Computed values

Task: estimate the DFT (PBE) result for the (001) face of monoclinic Al2Ga in C2/m (4.7 Å thick).
Answer: surface energy per unit area 0.67 J/m²

Q: What does optB86b-vdW give for the (11-20) face of L11 CuPt in R-3m (8.2 Å thick) (remark: doubtful: it includes the strain energy of another functional's geometry)?
A: The surface energy per unit area is 2.31 J/m².

Q: What does DFT (PBE) give for the (100) face of tetragonal InNi2Sc2 in P4/mbm (7.1 Å thick) (remark: doubtful: it includes the strain energy of another functional's geometry)?
A: The surface energy per unit area is 1.47 J/m².

Q: What does DFT (PBEsol) give for the (11-20) face of rhombohedral ordered Ga0.4Al0.6As0.6Sb0.4 in R3m (8.3 Å thick)?
A: The surface energy per unit area is 0.60 J/m².

Task: estimate the PET-OMat-S (machine-learned potential) result for the (100) face of orthorhombic CoSc3C4 in Immm (5.1 Å thick).
Answer: surface energy per unit area 1.77 J/m²

Experiment gives Ag (Fm-3m) a mean surface energy of 1.14 J/m² (crystal-vapor).
Q: What does PET-OMAD-S (machine-learned potential) give for the (0001) face of 4H hexagonal silver (11.7 Å thick)?
A: The surface energy per unit area is 0.97 J/m².

Q: What does SevenNet-0 (machine-learned potential) give for the (110) face of tetragonal NiCoFe in I4mm (5.2 Å thick)?
A: The surface energy per unit area is 1.95 J/m².

Q: What does r2SCAN meta-GGA give for the (100) face of orthorhombic MgHg2STe2 in Imm2 (8.9 Å thick) (remark: doubtful: it includes the strain energy of another functional's geometry)?
A: The surface energy per unit area is 0.25 J/m².

Task: estimate the DFT (PBEsol) result for the (001) face of orthorhombic nickel germanide (11.5 Å thick).
Answer: surface energy per unit area 1.69 J/m²

Task: estimate the DFT (PBE) result for the (100) face of orthorhombic NiPtSi2 in Pmn21 (7.0 Å thick).
Answer: surface energy per unit area 1.57 J/m²

Q: What does PW91 give for the (001) face of tetragonal CuMgO2 in I41/amd (4.5 Å thick) (remark: doubtful: it includes the strain energy of another functional's geometry)?
A: The surface energy per unit area is 0.25 J/m².

Task: estimate the r2SCAN meta-GGA result for the (010) face of monoclinic ordered Ge0.5SiSn0.5C in Cm (3.4 Å thick) (remark: doubtful: it includes the strain energy of another functional's geometry).
Answer: surface energy per unit area 0.89 J/m²